r2SCAN+D3(BJ) run on Pt1 S6 Ti1 V1 in Cm, (010) plane strained biaxially by -2% finished: longest distance from Ti to its first shell of neighbours = 2.492 Å, strain normal to the (010) plane = 0.641 %
r2SCAN run on ZrTiSi2 in Pmm2, at 3 GPa finished: longest distance from Ti to its first shell of neighbours = 3.493 Å, change in volume = -2.521 %
r2SCAN+D3(BJ) run on TiSOCl6 in P-1, at 1 GPa finished: longest distance from Ti to its first shell of neighbours = 2.457 Å, change in volume = -6.639 %
r2SCAN run on WTi2IrO8 in Cmm2, at 15 GPa finished: longest distance from Ti to its first shell of neighbours = 2.018 Å, change in volume = -5.118 %